V atom inserted into amorphous NbN, optimized from starting points in the largest free-volume pockets, avg. over sites
functional: r²SCAN
remark: a learned potential made the glass
Bader charge of V at its equilibrium site: 1.16 e
V_Bader(V) at the energy minimum: 9.6 Å³
magnetic moment on V at its relaxed site: 0.4 μ_B
shortest interatomic distance from V after relaxation: 2.00 angstrom

V atom inserted into amorphous Ti42Si8N50, optimized from starting points in the largest free-volume pockets, avg. over sites
functional: r²SCAN
remark: a learned potential made the glass
electrons lost by V at the lowest-barrier hop's transition state (Bader analysis): 1.22 e
atomic volume of V from Bader analysis, saddle point of the easiest hop: 11.7 Å³
μ(V) at the saddle point, lowest-barrier hop: 1.90 μ_B
distance from V to its nearest atom at the easiest hop's saddle: 2.00 angstrom

ZrSi2 (space group Cmcm), V migration by the vacancy mechanism, on Zr's site, paired with a vacancy of Zr, axes c < a < b
functional: r²SCAN
Bader charge of V in the lowest-energy configuration: 0.96 e
m_V, lowest-energy state: 0 μ_B
relaxation volume in the lowest-energy state: -19.5 Å³
minimum V-Si distance in the ground state: 2.54 angstrom

TaN (tantalum nitride) (space group #189), interstitial vanadium
functional: r²SCAN
QTAIM atomic charge q(V): 0.84 e
V magnetic moment: 0 μ_B
defect relaxation volume: 13.1 Å³
shortest vanadium-nitrogen distance: 2.20 angstrom
shortest vanadium-tantalum distance: 2.28 angstrom

TaB2 (tantalum diboride) (space group #191), vacancy-mediated vanadium diffusion, substitutional on the Ta site, paired with V_Ta
functional: r²SCAN
QB(V, TS) from Bader charge analysis: 1.09 e
local magnetic moment on V in the transition state: 0 μ_B
defect relaxation volume in the saddle-point configuration: 0.5 Å³
shortest V–B separation in the transition-state geometry: 2.20 angstrom
shortest V–Ta separation in the transition-state geometry: 2.49 angstrom

IrSi (iridium monosilicide) (space group #62), interstitial vanadium
functional: r²SCAN
QTAIM atomic charge q(V): 1.05 e
V magnetic moment: 0.73 μ_B
defect relaxation volume: 18.0 Å³
shortest vanadium-silicon distance: 2.32 angstrom
shortest vanadium-iridium distance: 2.42 angstrom